Simulation summary

Compound & Case & Functional & Remark & Result \\
\hline
bare copper(111) & reaction HfCpCl3 → Hf(C5H5)Cl2* + Cl* (HfCpCl3 = trichloro(cyclopentadienyl)hafnium) at a full inhibitor layer of acetic acid (bound by AcOH → C2H3O2* + ½ H2; 6.7 per nm²), less one molecule per cell,, 1.48 nm² cell & rev-vdW-DF2//r2SCAN+rVV10 & not checked against measurements; the inhibitors move aside, over an unknown barrier & reaction energy before product desorption, relative to the separated reactants -0.55 eV \\
amorphous HfO2 surface bearing 6.7 OH groups per nm² & reaction HfCl4 → HfCl3* + Cl* at a full inhibitor layer of HCOOH (bound by HCOOH + OH* → CHO2* + H2O; 6.7 per nm²), 1.19 nm² cell & HSE06-D3(BJ)//r2SCAN+rVV10 & not checked against measurements; one patch of a glass that a learned potential made; other bonds change too & reaction energy before product desorption, relative to the separated reactants -0.03 eV \\
bare ruthenium(0001) & reaction imidazole → C3H3N2* + H* (by C-H scission), 1.01 nm² cell & rev-vdW-DF2//r2SCAN+rVV10 & not checked against measurements & reaction energy before product desorption, relative to the separated reactants -2.02 eV \\
amorphous SiO2 surface bearing 4.1 OH groups per nm² & reaction Ru(tmm)(CO)3 → Ru(tmm)(CO)2* + CO (Ru(tmm)(CO)3 = tricarbonyl(trimethylenemethane)ruthenium) at a full inhibitor layer of phenylphosphonic acid (bound by PhPO3H2 + OH* → PC6H6O3* + H2O; 3.4 per nm²), less one molecule per cell,, 1.45 nm² cell & ωB97M-V//r2SCAN+rVV10 & not checked against measurements; one patch of a glass that a learned potential made; the slab has a lower form & reaction energy before product desorption, relative to the separated reactants 1.45 eV \\
bare tungsten(110) & reaction Hf(NEtMe)4 → C12H31HfN4* + H* (by C-H scission; Hf(NEtMe)4 = tetrakis(ethylmethylamido)hafnium) at a full inhibitor layer of aniline (bound by aniline → C6H6N* + ½ H2; 2.7 per nm²), less one molecule per cell,, 1.48 nm² cell & rev-vdW-DF2//r2SCAN+rVV10 & not checked against measurements & reaction energy before product desorption, relative to the separated reactants -1.40 eV \\
bare Co(0001) & reaction CCTBA → Co2(CO)5(C6H10)* + CO* (CCTBA = dicobalt hexacarbonyl tert-butylacetylene), 1.47 nm² cell & RPBE//r2SCAN+rVV10 & not checked against measurements & reaction energy before product desorption, relative to the separated reactants -0.61 eV \\
Mo native oxide, modeled as a-MoO3 with 4.1 OH/nm² & reaction Hf(NMe2)4 → Hf(NMe2)3* + NMe2* (Hf(NMe2)4 = tetrakis(dimethylamido)hafnium) at a full inhibitor layer of butylphosphonic acid (bound by BuPO3H2 + OH* → PC4H10O3* + H2O; 3.4 per nm²), less one molecule per cell,, 1.46 nm² cell & optB88-vdW//r2SCAN+rVV10 & not checked against measurements; a structure isn't fully relaxed; one patch of a glass that a learned potential made; other bonds change too; the reference layer relaxed to a lower form & reaction energy before product desorption, relative to the separated reactants -2.57 eV \\
β-Si3N4(0001) with 6.0 OH and 6.0 NH per nm², carrying the product of Ru(chd)(CO)3 → Ru(chd)(CO)2* + CO & reaction Ru(chd)(CO)2* + H2 → RuH(CO)2(chd·H)* (and then RuC8H10O2 leaves to the gas), 1.50 nm² cell & HSE06-D3(BJ)//r2SCAN+rVV10 & not checked against measurements; the reference surface relaxed to a lower form; the slab has a lower form & reaction energy before product desorption, relative to the separated reactants -0.76 eV; ΔE_r for non-interacting reactants going to non-interacting products 0.10 eV; gaseous product desorption energy 0.86 eV \\
OH/H-terminated Si0.5Ge0.5(100) (Si-OH and Ge-H on every dimer, alternating from side to side along the row) & reaction O-[C3H9Si]* + MoCl5 → O-MoCl4* + [C3H9Si]Cl at a full inhibitor layer of (dimethylamino)trimethylsilane (bound by SiMe3(NMe2) + H* → SiC3H9* + C2H7N; 3.3 per nm²), 1.22 nm² cell & optB88-vdW//r2SCAN+rVV10 & not checked against measurements; one random arrangement of the alloy & ΔE_r for non-interacting reactants going to non-interacting products -0.68 eV \\
dimerized Si(100)-(2×1) slab bearing one NH2 per dimer along one side of the row and one H per dimer along the other & reaction [C4H9S]* + Ru(EtCp)2 → EtCp* + [C4H9S]Ru(EtCp) (Ru(EtCp)2 = bis(ethylcyclopentadienyl)ruthenium) at a full inhibitor layer of butanethiol (bound by BuSH + NH2* → C4H9S* + NH3; 3.4 per nm²), less one molecule per cell,, 1.18 nm² cell & r2SCAN+rVV10 & not checked against measurements & ΔE_r for non-interacting reactants going to non-interacting products 2.37 eV \\
bare molybdenum(110) & reaction [C4H9S]* + MoO2Cl2 → Cl* + [C4H9S]MoO2Cl* at a full inhibitor layer of butanethiol (bound by BuSH → C4H9S* + ½ H2; 5.9 per nm²), less one molecule per cell,, 1.54 nm² cell & r2SCAN+rVV10 & not checked against measurements & reaction energy before product desorption, relative to the separated reactants -3.33 eV; ΔE_r for non-interacting reactants going to non-interacting products 1.26 eV \\
amorphous RuO2 film on Ru(0001) bearing 3.8 OH/nm² (model of the native oxide on Ru) & reaction HfCp2Cl2 → Hf(C5H5)Cl2* + C5H5* (with further changes of bonds; HfCp2Cl2 = dichlorobis(cyclopentadienyl)hafnium), 1.57 nm² cell & RPBE//r2SCAN+rVV10 & not checked against measurements; its electronic state is in doubt; one patch of a glass that a learned potential made; other bonds change too & reaction energy before product desorption, relative to the separated reactants 1.08 eV \\
bare TiN(100) & reaction [C2H6N]* + WCl5 → Cl* + [C2H6N]WCl4* at a full inhibitor layer of bis(dimethylamino)dimethylsilane (bound by SiMe2(NMe2)2 → SiC4H12N* + C2H6N*; 1.1 per nm²), 1.78 nm² cell & optB88-vdW//r2SCAN+rVV10 & not checked against measurements; in the adsorbed product the ligand only bridges to the surface; its electronic state is in doubt; other bonds change too & reaction energy before product desorption, relative to the separated reactants -4.35 eV \\
amorphous WO3 with 4.1 OH per nm² (a model of tungsten's native oxide), carrying the product of Mo(PhEt)2 → Mo(PhEt)* + PhEt & reaction Mo(PhEt)* + H2 → Mo(H2)* + PhEt, 1.46 nm² cell & HSE06-D3(BJ)//r2SCAN+rVV10 & not checked against measurements; one patch of a glass that a learned potential made; the precursor's own reaction is doubtful & ΔE_r for non-interacting reactants going to non-interacting products 1.57 eV; ΔE_rxn (separated reactants → separated products, surface annealed) 1.19 eV \\